- W adatom on Ru(0001): transition-state theory on RPBE with r2SCAN+rVV10's prefactor (remark: the same calculation in r2SCAN+rVV10 missed its lab check on barriers) k_hop per path along the easiest direction (T = 25 °C) 120 s⁻¹, k_hop per path along the easiest direction (T = 100 °C) 14000 s⁻¹, k_hop per path along the easiest direction (T = 250 °C) 3.2e+06 s⁻¹, k_hop per path along the easiest direction (T = 400 °C) 6.5e+07 s⁻¹
- one Co atom coadsorbed with 0.25 monolayer of S on Cu(111): transition-state theory on r2SCAN+rVV10 (remark: not checked against measurements; the added element's arrangement is assumed) k_hop per path along the easiest direction (T = 25 °C) 23000 s⁻¹, k_hop per path along the easiest direction (T = 100 °C) 1.1e+06 s⁻¹, k_hop per path along the easiest direction (T = 250 °C) 8.7e+07 s⁻¹, k_hop per path along the easiest direction (T = 400 °C) 9.9e+08 s⁻¹